DFT-HSE06 run on monoclinic CaHgAs (space group C2/m) finished: mean distance d_avg of the 4 nearest atoms from the Hg site = 2.814 angstrom